- NbMo [R-3m, No. 166]: DFT (PBEsol) lattice constant a 3.075 Å, lattice constant c 12.27 Å, density 9.362 g/cm³, mean distance to the nearest neighbour 2.708 Å